## La8PdAu2 [C2/m]
r²SCAN results
mean net atomic charge of La from Bader analysis: 0.78 e
mean net atomic charge of Pd from Bader analysis: -2.02 e
mean net atomic charge of Au from Bader analysis: -2.10 e

## magnesium indium silicide Mg2InSi [P2_1/m]
r²SCAN results
mean net atomic charge of Mg from Bader analysis: 1.53 e
mean net atomic charge of In from Bader analysis: -0.80 e
mean net atomic charge of Si from Bader analysis: -2.25 e

## BaZrF6 [R-3m]
r²SCAN results
mean net atomic charge of Ba from Bader analysis: 1.79 e
mean net atomic charge of Zr from Bader analysis: 2.87 e
mean net atomic charge of F from Bader analysis: -0.78 e

## strontium gold arsenide Sr2AuAs2 [C2/m]
r2SCAN+rVV10 results
mean net atomic charge of Sr from Bader analysis: 1.42 e
mean net atomic charge of Au from Bader analysis: -0.73 e
mean net atomic charge of As from Bader analysis: -1.06 e

## MoCoRu2 [P4/mmm]
r²SCAN results
mean net atomic charge of Mo from Bader analysis: 0.82 e
mean net atomic charge of Co from Bader analysis: -0.06 e
mean net atomic charge of Ru from Bader analysis: -0.38 e

## intermetallic CoRh6Ir [P4/mmm]
r²SCAN results
mean net atomic charge of Co from Bader analysis: 0.48 e
mean net atomic charge of Rh from Bader analysis: -0.06 e
mean net atomic charge of Ir from Bader analysis: -0.14 e

## pyrochlore Y2Ge2O7
r²SCAN results
mean net atomic charge of Y from Bader analysis: 2.25 e
mean net atomic charge of Ge from Bader analysis: 2.55 e
mean net atomic charge of O from Bader analysis: -1.37 e

## calcium yttrium telluride Ca4YTe5 [I4/mmm]
r2SCAN+rVV10 results
mean net atomic charge of Ca from Bader analysis: 1.45 e
mean net atomic charge of Y from Bader analysis: 1.71 e
mean net atomic charge of Te from Bader analysis: -1.51 e